r2SCAN+U predicts that KCu<sub>3</sub>Ni<sub>3</sub>Sc(P<sub>2</sub>O<sub>7</sub>)<sub>4</sub> (P2, #3) (remark: the magnetic order is undecided) has a largest atomic magnetic moment of 1.74 Bohr magnetons, a saturation magnetic polarisation J<sub>s</sub> of 0.02 T and a min(E<sub>non</sub>-FM) − E<sub>FM</sub> of -5 meV per magnetic atom.
DFT-r2SCAN predicts that Sc<sub>6</sub>Zr<sub>21</sub>C<sub>26</sub> (Fm-3m, #225) (remark: the magnetic order is undecided) has a largest atomic magnetic moment of 0.03 Bohr magnetons, a saturation magnetic polarisation J<sub>s</sub> of 0.02 T and a spin polarization ratio at the Fermi energy (absolute value) of 10 %.
r2SCAN0 gives Sr<sub>16</sub>AgZr<sub>7</sub>O<sub>32</sub> (P-1, #2) (remark: the magnetic order is undecided) a largest atomic magnetic moment of 0.42 Bohr magnetons and a saturation magnetic polarisation J<sub>s</sub> of 0.01 T.
DFT-r2SCAN gives Co5Pt4Ga3 (C2/m) a largest atomic magnetic moment of 1.85 Bohr magnetons, a saturation magnetic polarisation J<sub>s</sub> of 0.61 T, a spin polarization ratio at the Fermi energy (absolute value) of 54 % and a min(E<sub>non</sub>-FM) − E<sub>FM</sub> of 17 meV per magnetic atom.